{"formula": "Mo(CO)6 bound to the silicon-terminated (10-11) face of hexagonal-phase MoSi2", "xc": "r2SCAN+rVV10//rev-vdW-DF2", "remark": "the same calculation in rev-vdW-DF2 missed its lab check", "ΔE_ads (negative for stable adsorption) [eV]": -0.46, "formation energy (reference phases: Mo(s), CH4(g), H2O(g), H2(g)) [eV]": 12.70}
{"formula": "calcium- and silicon-codoped wurtzite GaN, with 16.7% and 16.7% of cation sites occupied, respectively", "case": "stress-free, single Ga32Ca8Si8N48 special quasirandom structure, lowest-barrier path found without constraints for polarization reversal in 48 formula units", "xc": "HSE06 on r2SCAN+rVV10 geometries", "remark": "not checked against measurements", "ferroelectric switching barrier [meV per formula unit]": 82.6}
{"formula": "gas-phase reaction Hf(CH3O)3Cp + SiF(OH)(OSiH3)2 → Hf(OSiF(OSiH3)2)(CH3O)3 + CpH", "case": "second reactant: a molecular model of a silanol beside a fluoride; surface modeled: silica", "xc": "PW6B95-D3(BJ)//ωB97X-D3(BJ)", "remark": "not checked against measurements", "activation enthalpy at 298 K relative to the separated reactants on the singlet surface [kJ mol⁻¹]": 17.3}
{"formula": "(2×1)-reconstructed Si(100) surface with one Si–OH and one Si–H per dimer, all Si–OH on the same side of the row", "case": "C atom (bonded to 3 H and C; one of 3 alike) of intact adsorbed GaEt3, adsorbed at a surface density of 0.85 × 10¹⁴ per cm²", "xc": "r2SCAN on r2SCAN+rVV10 geometries", "Q_Bader of C (ground state) [e]": 0.06, "Bader charge on C in the core-hole state, including the charge of the hole [e]": -1.09, "adsorbate Bader electron gain in the core-hole state (overstates charge transfer)": 0.08, "initial-state ΔBE(C 1s) range across like atoms (max − min) [eV]": 0.09}
{"formula": "one added water molecule (whole or as two hydroxyls) in amorphous InGaZnO4 of low density (5.24 g/cm³)", "case": "at a site beside a void where it rests at charge 0 as two hydroxyls, with O bonded to Ga at 1.97 Å, Zn at 2.06 Å, In at 2.42 Å, and O bonded to Ga at 1.96 Å, Ga at 1.98 Å, Fermi level at the conduction band minimum, against water vapour", "xc": "HSE06 (relaxed in HSE06)", "remark": "a learned potential made the glass; not checked against measurements, and a related check on crystals missed; without dispersion; one site in one model", "E_form, charge state 0 [eV]": -1.13}
{"formula": "polar orthorhombic (Pca21) HfO2 with La on 3.12% of the cation sites and Nb on 3.12% of the cation sites", "case": "stress-free, one quasi-random Hf30LaNbO64 cell", "xc": "LDA", "ε_r^S (static, mean)": 22.2, "static dielectric tensor component ε_11 at fixed strain, with 1 along the long axis a": 19.9, "ε_b at fixed strain (static)": 24.6, "static dielectric tensor component ε_33 at fixed strain, with 3 along the polar axis c": 22.0}
{"formula": "amorphous Si3N4 surface with 4.3 NH2 nm⁻² and 4.3 NH nm⁻²", "case": "reaction N-H* + Hf(OtBu)4 → N-Hf(OtBu)3* + tBuOH (Hf(OtBu)4 = tetrakis(tert-butoxo)hafnium) at a full inhibitor layer of acetylacetone (enol) (bound by Hacac + NH2* → C5H7O2* + NH3; 3.4 per nm²), less one molecule per cell,, surface cell area 1.16 nm²", "xc": "rev-vdW-DF2//r2SCAN+rVV10", "remark": "not checked against measurements; a higher saddle may lie on the way; crowded by its periodic images; its edge-sharing tetrahedra may be unusually reactive; one patch of a glass that a learned potential made; the slab has a lower form", "activation barrier relative to the adsorbed state [eV]": 4.16}
{"formula": "reaction Co(CH3C(CH2)CH3)(tmeda)Cl* → Co(tmeda)Cl* + CH3C(CH2)CH3* on Al/Co-terminated CoAl(110)", "case": "tmeda: tetramethylethylenediamine", "xc": "rev-vdW-DF2", "remark": "this method puts whole depositions too far uphill; a bond is so stretched that an adsorbate may be little more than its pieces", "Δ_rE for separately adsorbed species [eV]": -1.09}